Simulation summary

Task: estimate the DFT-r2SCAN result for W$_\text{Hf}$–Mg$_\text{Hf}$ in ordered Hf$_{0.5}$Zr$_{0.5}$O$_2$ (Pc, #7) (polar orthorhombic phase, Hf and Zr in alternate (001) planes, charge 0, atom: O with 1 W at 1.79 Å, 1 Zr at 2.33 Å and 1 Mg at 2.44 Å, 1.8 Å from the defect).
Answer: O Bader charge q (ground state) -1.08 e and change in O Bader charge relative to the perfect crystal 0.24 e

Q: What does r²SCAN+rVV10 give for the reaction N-H* + SiBr4 → N-SiBr3* + HBr (first ligand exchange) on β-Si3N4(0001) with 6.0 NH2 and 6.0 NH per nm² (1.50 nm² cell) (remark: this method missed its lab check on barriers)?
A: The barrier height ΔE‡ referenced to the adsorbed reactant state is 0.34 eV, the E$_{TS}$ relative to the separated reactants is -0.11 eV and the reverse reaction barrier, measured from an intermediate is 0.35 eV.